Simulation summary

formula  space group  system  method  remark  result
La₂PtAl₃  R3̄m  tin replacing aluminum, 1 in 12  MACE-MPA-0 (machine-learned potential)  -  ΔE_sub -0.09 eV
ordered Cs₀.₇₅Na₀.₂₅Te  Immm  (010) surface plane, 6.5 Å film  r2SCAN+D3(BJ)  doubtful: it includes the strain energy of another functional's geometry  surface formation energy 0.26 J m⁻²
Ba2MgF6  P-3m1  (10-10) surface, 5.0 Å film  r2SCAN+SOC  -  EA 0.33 eV
Au2Ag  I41/amd  neutral Au vacancy (next to 6 Ag and 6 Au), 24-atom cell  DFT-r2SCAN  -  electronic density of states near the Fermi level (within about 0.4 eV) 0.300 states/eV per atom
KNiCl3  C2/m  -  M06-SX  doubtful: the run may have ended in a false, metastable or unconverged electronic or spin state  largest on-site spin moment 1.569 Bohr magnetons
ordered In₀.₅Ga₀.₅S  Cm  nanosheet, 1 layer  HSE06+D3  -  computed bandgap energy 2.74 eV
fluorite-type CoSi2  Fm-3m  Ti substituting for Si, 1 in 16  rev-vdW-DF2  doubtful: it includes the strain energy of another functional's geometry  ΔE_sub -0.49 eV
A15 V3Au  Pm-3n  Sb substituting for Au, 12.5% Sb  optB88-vdW  -  electronic density of states near the Fermi level (within about 0.4 eV) 1.344 states/eV per atom
Ga₄Al₂N₃P₃  P2  neutral phosphorus vacancy (next to 2 Al and 2 Ga), 24-atom cell  DFT-HSE06  -  computed energy of the lowest unoccupied state relative to the highest occupied state 0.000 eV
ordered KLi₂As₀.₅Sb₀.₅  Pmm2  cesium replacing potassium (site 2 of 2), 1 in 8  DD-r2SCANH  -  computed widest band gap in the vicinity of the Fermi level 1.792 eV; computed energy of the lowest unoccupied state relative to the highest occupied state 1.792 eV
Au4InSn2  Pbam  -  MACE-MPA-0 (machine-learned potential)  doubtful: it relaxed to a cell whose proportions differ from the given one's by over 8%; without LO-TO splitting  maximum zone-center phonon frequency (no LO-TO splitting) 133 cm⁻¹
CuAu3InSb  R3m  -  DFT-r2SCAN  -  density 12.78 g/cc; average nearest-neighbor distance 2.807 angstrom; a 5.583 angstrom; c-axis length 12.87 angstrom; average bond length from Cu to its 6 closest atoms 2.683 angstrom; average bond length from Au to its 6 closest atoms 2.755 angstrom